h-BN [P63/mmc], vacancy of B next to a vacancy of N by HSE06 -> (0/−1) acceptor level above the valence band 2.05 eV, (0/−1) acceptor level below the conduction band 3.50 eV
beta-yttrium borohydride, vacancy on the hydrogen sublattice (V_H) by HSE06 -> (+1/0) donor level above the valence band 4.06 eV, (+1/0) donor level below the conduction band 1.83 eV, (0/−1) acceptor level above the valence band 5.35 eV, (0/−1) acceptor level below the conduction band 0.54 eV